formula & system & method & remark & Fermi level above E$_V$ at which the stable charge state changes between +2 and 0, for a hydrostatic volume change of -1.5% [eV] & Fermi level above E$_V$ at which the stable charge state changes between +2 and 0, for a hydrostatic volume change of +1.5% [eV] & defect level E(+2/0) − E$_v$, (001) biaxial strain of -2% [eV] & defect level E(+2/0) − E$_v$, (001) biaxial strain of +2% [eV] & (+2/0) charge transition level above the VBM at -1% strain under uniaxial stress along [100] [eV] & (+2/0) charge transition level above the VBM at +1% strain under uniaxial stress along [100] [eV] \\
\hline
theta-Al$_2$O$_3$ & ($\mathrm{N_{O}}$–$\mathrm{N_{O}}$) defect complex, ground-state configuration in each charge state & HSE06 & its two charges lie on unlike sites or axes; not checked against measurements & 1.519 & 1.581 & 1.728 & 1.402 & 1.640 & 1.460 \\